DFT results

crystal; space group; case; functional; remark; hole mass (harmonic mean over directions) [m_e]
ordered Hf0.5Zr0.5O2; I41/a, #88; biaxial ε∥ = +2%, (001) plane; r²SCAN; doubtful; 1.409